First-principles data

crystal  symmetry  case  functional  remark  computed smallest direct gap [eV]
Al4As3Sb(010) slab  Cm, no. 8  d_slab = 4.1 Å  HSE06@PBE  -  2.675
RbSO2F (rubidium fluorosulfite)  P21/m, no. 11  (001)-oriented surface, d_slab = 13.6 Å  PBE0@PBE  -  6.486
InAlS3  Cm  sheet, 3 layers  PBE+D3(BJ)  -  1.620
CNY(010) slab  C2/m, no. 12  d_slab = 9.3 Å  DFT (PBEsol)  doubtful: the gap is so narrow that the bands may be crossed or inverted  0.198
Ag2O2Pd  Immm, no. 71  -  hybrid DFT (HSE06)  -  2.264
SSb2Te2  R3m, no. 160  -  HSE06@PBE  -  0.646
Si5Sn(010) slab  Imm2, no. 44  5.9 Å layer with hydrogen surface passivation  DFT (PBEsol)  -  1.041
CsCNS  Pnma  (100) surface, 12.3 Å film  DFT (LDA)  -  3.946
SSeZn2(11-20) slab  R3m, no. 160  d_slab = 7.9 Å  DFT (PBE)  -  2.116
In2SSe  P3m1, no. 156  -  r²SCAN+D4  -  0.909
tetragonal gamma-lithium aluminum oxide(001) slab  -  d_slab = 6.3 Å  PBEsol+D3  -  3.802
InN3ScY(11-20) slab  P3m1, no. 156  d_slab = 5.0 Å  DFT (PBEsol)  -  0.468